Compound & Case & Functional & Remark & Common logarithm of the forward rate coefficient in s⁻¹, with zero-point correction, at 125 °C & Common logarithm of the forward rate coefficient in s⁻¹, with zero-point correction, at 400 °C \\
\hline
regular In–O bond near the a-Al₂O₃/bixbyite In₂O₃(001) interface & 0.6 Å into the bixbyite In2O3 from interface 2, total charge 0, reaction: In-O + H2 → In-H + H-O & HSE06 + transition-state theory with a kT/h prefactor & one path at one site in one model; not checked against measurements & -3.3 & 3.6 \\